Computed values

| Crystal | Symmetry | System | Method | Remark | Result |
|---|---|---|---|---|---|
| tetragonal Pd-Au-Sn compound Pd15AuSn4 | P4/mmm | neutral antisite palladium on the tin sublattice (Pd_Sn) (site 2 of 2), 40-atom cell | mBEEF | - | density of states within about 0.4 eV of the Fermi energy 0.771 states/eV per atom |
| Rh3CoNi3Al7 | P1 | neutral Ni vacancy (next to 8 Al, 2 Ni and 4 Rh), 28-atom cell | DFT (PBEsol) | - | density of states within about 0.4 eV of the Fermi energy 0.458 states/eV per atom; spin polarization ratio near the Fermi energy 1.14 %; total spin moment per cell 1.192 Bohr magnetons; largest atomic spin magnetic moment 0.390 Bohr magnetons |
| BaCo2Ge2 | I4/mmm | Zn substituting for Co, 10% Zn | DFT (PBEsol) | - | density of states within about 0.4 eV of the Fermi energy 0.681 states/eV per atom |
| trigonal ZrHf5C3N3 | P3m1 | neutral vacancy on the hafnium sublattice (V_Hf) (site 5 of 5), 36-atom cell | DFT (PBEsol) | - | density of states within about 0.4 eV of the Fermi energy 0.165 states/eV per atom |
| tetragonal Cr-Pt-Rh compound Cr4PtRh11 | I4/mmm | - | DFT (PBEsol) | - | density of states within about 0.4 eV of the Fermi energy 0.970 states/eV per atom; spin polarization ratio near the Fermi energy 36.47 %; largest atomic spin magnetic moment 1.791 Bohr magnetons |
| Nb4GeSe8 | P-1 | - | HSE06 hybrid DFT | - | density of states within about 0.4 eV of the Fermi energy 0.391 states/eV per atom |
| trigonal WTaSSe3 | P3m1 | gallium incorporated on the tungsten sublattice (Ga_W) (next to 6 Se), 1 in 6 | MS-B86bl | - | density of states within about 0.4 eV of the Fermi energy 0.505 states/eV per atom |
| Mg4In4Sn | I4/mmm | neutral Mg interstitial, 27-atom cell | r2SCAN+rVV10 | - | density of states within about 0.4 eV of the Fermi energy 0.354 states/eV per atom |
| Mg5Ni | P-62m | Co substituting for Ni, 1 in 6 | DFT (PBEsol) | - | density of states within about 0.4 eV of the Fermi energy 0.499 states/eV per atom; spin polarization ratio near the Fermi energy -10.17 %; largest atomic spin magnetic moment 0.767 Bohr magnetons |
| rhombohedral ZrCrCN | R3m | hafnium incorporated on the zirconium sublattice (Hf_Zr), 25% Hf | WC | not the ground state | density of states within about 0.4 eV of the Fermi energy 0.456 states/eV per atom; spin polarization ratio near the Fermi energy 55.42 %; total spin moment per cell 9.655 Bohr magnetons; largest atomic spin magnetic moment 2.372 Bohr magnetons |
| SnSi3 | Pm | - | HSE06 hybrid DFT | - | density of states within about 0.4 eV of the Fermi energy 0.075 states/eV per atom |
| FePd3 | C2/m | Cd substituting for Pd (site 3 of 3), 1 in 24 | HSE06 hybrid DFT | - | density of states within about 0.4 eV of the Fermi energy 0.325 states/eV per atom; spin polarization ratio near the Fermi energy -41.25 %; total spin moment per cell 34.74 Bohr magnetons; largest atomic spin magnetic moment 3.842 Bohr magnetons |
| monoclinic MnZnSnCuSe4 | C2 | - | OFR2 | - | density of states within about 0.4 eV of the Fermi energy 0.219 states/eV per atom; spin polarization ratio near the Fermi energy -5.11 %; largest atomic spin magnetic moment 4.087 Bohr magnetons |
| rhombohedral cobalt aluminum silicide (Co3Al3Si) | R-3m | bismuth incorporated on the silicon sublattice (Bi_Si), 1 in 4 | HSE06 hybrid DFT | - | density of states within about 0.4 eV of the Fermi energy 0.254 states/eV per atom; spin polarization ratio near the Fermi energy 16.42 %; largest atomic spin magnetic moment 0.910 Bohr magnetons |
| orthorhombic silver tantalum sulfide (AgTaS3) | Cmcm | gold incorporated on the silver sublattice (Au_Ag), 1 in 6 | optB88-vdW | - | density of states within about 0.4 eV of the Fermi energy 0.054 states/eV per atom |
| orthorhombic cadmium tungsten selenide (CdWSe4) | Pnc2 | - | r2SCAN meta-GGA | - | density of states within about 0.4 eV of the Fermi energy 0.348 states/eV per atom |
| CaScAu4Al2 | R-3m | Si substituting for Al, 1 in 8 | SOGGA | - | density of states within about 0.4 eV of the Fermi energy 0.416 states/eV per atom |
| tetragonal Ba-Zn-Al-Sn compound BaZn2AlSn | I4mm | gallium incorporated on the aluminum sublattice (Ga_Al), 1 in 5 | DFT (PBEsol) | - | density of states within about 0.4 eV of the Fermi energy 0.332 states/eV per atom |
| hexagonal Mg-Y-Ag compound Mg6YAg4 | P-6m2 | calcium incorporated on the magnesium sublattice (Ca_Mg) (4-fold site), 1 in 18 | DFT-LDA | - | density of states within about 0.4 eV of the Fermi energy 0.463 states/eV per atom |
| orthorhombic hafnium zirconium niobium nitride (Hf2ZrNbN4) | Pmm2 | neutral vacancy on the hafnium sublattice (V_Hf) (site 1 of 2), 32-atom cell | HSE06 hybrid DFT | - | density of states within about 0.4 eV of the Fermi energy 0.228 states/eV per atom |
| cubic Sr4SbTe3 | Pm-3m | neutral vacancy on the tellurium sublattice (V_Te), 32-atom cell | HSE12s | - | density of states within about 0.4 eV of the Fermi energy 0.431 states/eV per atom |
| tetragonal Ag-In-Bi compound Ag9In2Bi | P4/mmm | neutral vacancy on the silver sublattice (V_Ag) (site 2 of 4), 24-atom cell | r2SCAN meta-GGA | - | density of states within about 0.4 eV of the Fermi energy 0.297 states/eV per atom |
| Nb9Pd25Ge2 | C2 | far pair | r2SCAN meta-GGA | - | density of states within about 0.4 eV of the Fermi energy 0.572 states/eV per atom; pair interaction energy E_int (negative values indicate attraction) 0.921 eV |
| Ca2Ni6CuAg3 | Imm2 | - | DFT (PBEsol) | - | density of states within about 0.4 eV of the Fermi energy 1.048 states/eV per atom; energy of mixing ΔE_mix (reference states: CaNi3Cu2 and CaNi3Ag2, both in space group P6/mmm) 9.681 meV atom⁻¹ |
| tetragonal Mn-Au-Al compound Mn2Au3Al | P4mm | cadmium incorporated on the gold sublattice (Cd_Au) (next to 4 Al, 1 Au and 5 Mn), 1 in 12 | DFT (PBEsol) | - | density of states within about 0.4 eV of the Fermi energy 0.579 states/eV per atom; spin polarization ratio near the Fermi energy -45.04 %; total spin moment per cell 31.3 Bohr magnetons; largest atomic spin magnetic moment 3.920 Bohr magnetons |
| monoclinic barium palladium boride (Ba2Pd5B4) | C2/m | aluminum incorporated on the boron sublattice (Al_B) (9-fold site), 1 in 12 | HISS | - | density of states within about 0.4 eV of the Fermi energy 0.227 states/eV per atom |
| 1T-NbS2 | P-3m1 | - | rVV10 | - | density of states within about 0.4 eV of the Fermi energy 0.554 states/eV per atom |
| CrRh4Ga3 | R-3m | - | DFT-LDA | - | density of states within about 0.4 eV of the Fermi energy 0.588 states/eV per atom; spin polarization ratio near the Fermi energy 59.47 %; largest atomic spin magnetic moment 2.945 Bohr magnetons |
| orthorhombic Ta-Nb compound TaNb2 | Cmmm | - | optB88-vdW | - | density of states within about 0.4 eV of the Fermi energy 1.385 states/eV per atom |
| Sc3NiCu2 | Cmmm | neutral Sc-on-Cu antisite, 24-atom cell | EV93 | - | density of states within about 0.4 eV of the Fermi energy 0.838 states/eV per atom |
| tetragonal Sc-Pt-Zn compound Sc2Pt9Zn | P4/mmm | - | r2SCAN+SOC | - | density of states within about 0.4 eV of the Fermi energy 0.655 states/eV per atom |
| tetragonal Hf-Ni-Al compound HfNi4Al3 | P4/mmm | neutral vacancy on the hafnium sublattice (V_Hf), 32-atom cell | DFT (PBEsol) | - | density of states within about 0.4 eV of the Fermi energy 0.579 states/eV per atom |